When Au1 Ga2 Ir1 Sr1 (P4/nmm) is calculated with r2SCAN meta-GGA, the bandwidth of hyperbolic dispersion is 0.00 eV and the average imaginary part of the interband relative permittivity (800–2500 nm) is 40.
We ran r2SCAN meta-GGA on Ga1 In2 Sr5 (Pbam) and found that its cell volume per atom is 36.7 Å^3/atom.